DFT results

We ran PBEsol on r2SCAN+rVV10 geometries on the perovskite compound NaTaO$_{3}$ ((111) film at 0% biaxial strain, space group P21/c, pseudocubic axes a ≤ b ≤ c) (remark: not checked against measurements; functionals give different space groups) and found that its mean Born effective charge of Na along a is 1.07 e, its mean Born effective charge of Na along b is 1.07 e, its mean Born effective charge of Na along c is 1.08 e, its mean Born effective charge of Ta along a is 8.31 e, its mean Born effective charge of Ta along b is 8.31 e and its mean Born effective charge of Ta along c is 8.32 e.